Calculated properties

La2FeC (Immm) | r²SCAN+rVV10 | bulk interlayer spacing 7.31 Å | closest atomic contact between neighboring layers 4.53 Å